Sc2RhGa2 (#127) was studied in DFT (r2SCAN), where its occupation n_4p per Ga atom equals 2.5 and its centroid of the occupied Ga 4p PDOS (EF = 0) equals -2.26 eV.
Within r2SCAN+rVV10, C16H15N3O4 (#2) is found to have an occupation n_2p per N atom of 3.1 and a N 2p-band center vs. VBM (occupied states) of -6.25 eV.
Within DFT (r2SCAN), SrB4O6F2 (P-1) is found to have an occupation n_2p per B atom of 1.0, a B 2p-band center vs. VBM (occupied states) of -4.96 eV, an occupation n_2p per O atom of 4.9, an O 2p-band center vs. VBM (occupied states) of -2.81 eV, an occupation n_2p per F atom of 5.6 and a F 2p-band center vs. VBM (occupied states) of -3.39 eV.
PdIn3Sn (C2/m) was studied in DFT (r2SCAN), where its occupation n_4d per Pd atom equals 9.3, its centroid of the occupied Pd 4d PDOS (EF = 0) equals -3.59 eV, its occupation n_5s per In atom equals 1.2, its centroid of the occupied In 5s PDOS (EF = 0) equals -4.98 eV, its occupation n_5p per In atom equals 1.8 and its centroid of the occupied In 5p PDOS (EF = 0) equals -3.41 eV.
Ta4WRu3 (#139) was studied in DFT (r2SCAN), where its occupation n_5d per Ta atom equals 3.8, its centroid of the occupied Ta 5d PDOS (EF = 0) equals -3.56 eV, its occupation n_5d per W atom equals 5.2, its centroid of the occupied W 5d PDOS (EF = 0) equals -2.91 eV, its occupation n_4d per Ru atom equals 7.3 and its centroid of the occupied Ru 4d PDOS (EF = 0) equals -3.71 eV.
C11H12N2O (P21) was studied in r2SCAN+rVV10, where its occupation n_2p per N atom equals 3.3 and its N 2p-band center vs. VBM (occupied states) equals -4.87 eV.
Within DFT (r2SCAN), VCoB (#51) is found to have an occupation n_3d per V atom of 3.9, a centroid of the occupied V 3d PDOS (EF = 0) of -2.63 eV, an occupation n_3d per Co atom of 7.7, a centroid of the occupied Co 3d PDOS (EF = 0) of -2.83 eV, an occupation n_2p per B atom of 2.8 and a centroid of the occupied B 2p PDOS (EF = 0) of -4.40 eV.
Hf4MnIn (C2/c) was studied in DFT (r2SCAN), where its occupation n_5d per Hf atom equals 3.0, its centroid of the occupied Hf 5d PDOS (EF = 0) equals -1.68 eV, its occupation n_3d per Mn atom equals 5.8, its centroid of the occupied Mn 3d PDOS (EF = 0) equals -2.25 eV, its occupation n_5s per In atom equals 1.1 and its centroid of the occupied In 5s PDOS (EF = 0) equals -6.16 eV.